Compound & Symmetry & System & Theory & Remark & Result \\
\hline
β-Ga2O3 & C2/m & Ti on Ga's site next to a vacancy of O, on the Ga site with 6 O neighbours at a mean 2.00 Å and the O site with 3 Ga neighbours at a mean 1.87 Å, net spin 1 μB at charge +2 and 0 μB at charge +1, in a metastable form at charge +2 & HISS + one-dimensional multiphonon theory with HSE06 coupling & one charge is never the lowest (negative U); the pair isn't bound at some charges; other routes probably dominate; such values missed their lab check badly, and real capture can be far faster & σn(T = 300 K) for direct multiphonon capture of an electron at a defect of charge +2 5.9e-17 cm² \\
MgO & Fm-3m & Ga on Mg's site, net spin 1 μB at charge 0 and 0 μB at charge -1 & DD-r²SCAN + one-dimensional multiphonon theory with HSE06 coupling & one charge is never the lowest (negative U); from an extrapolated curve; near or past the s-wave limit, so it only shows fast capture; such values missed their lab check badly, and real capture can be far faster & σn(T = 300 K) for direct multiphonon capture of an electron at a defect of charge 0 1.5e-13 cm² \\
aluminium nitride & - & Zn_Al-V_N, total spin moment of 1 μB in the -1 charge state and 0 μB in the -2 charge state & r²SCAN + one-dimensional multiphonon theory with HSE06 coupling & a lower electronic state was found; one charge would lose its carrier to a band; such values missed their lab check badly, and real capture can be far faster & σn(T = 300 K) for direct multiphonon capture of an electron at a defect of charge -1 3.1e-21 cm² \\
monoclinic HfO2 & P21/c & Nb on Hf's site next to Si on Hf's site, net spin 2 μB at charge -1 and 1 μB at charge -2, in a metastable form at charge -2 & r²SCAN + one-dimensional multiphonon theory with HSE06 coupling & from an extrapolated curve; such values missed their lab check badly, and real capture can be far faster & σn(T = 300 K) for direct multiphonon capture of an electron at a defect of charge -1 9.9e-19 cm² \\
4H-carborundum & - & Sc_Si-Sc_Si, Si(k) and Si(k) sites, total magnetization 0 μ_B (q = 0) and 1 μ_B (q = -1), metastable structure at q = -1 & DD-r²SCAN + one-dimensional multiphonon theory with HSE06 coupling & the spin is unsure; may be a broken-symmetry spin state; from an extrapolated curve; near or past the s-wave limit, so it only shows fast capture; such values missed their lab check badly, and real capture can be far faster & direct nonradiative multiphonon hole capture cross section at room temperature, initial charge state -1 6.3e-14 cm² \\